Computed values

MgCdZnS<sub>3</sub> in Cm, no. 8
functional: r²SCAN+D3(BJ)
conduction-band effective mass: 0.22 m_0

GaAl<sub>2</sub>PAs<sub>2</sub> in P3m1, no. 156, -1.2% (0001) biaxial strain
functional: hybrid DFT (HSE06)
volume: 21.6 A^3/atom

Ca<sub>4</sub>O<sub>3</sub>S in I-42m, no. 121, external pressure of 12 GPa
functional: hybrid DFT (HSE06)
calculated E<sub>g</sub> (direct): 5.303 eV

YInSc<sub>2</sub>Te<sub>2</sub> in P4mm, no. 99, +0.8% (001) biaxial strain
functional: hybrid DFT (HSE06)
calculated E<sub>g</sub>: 0.00 eV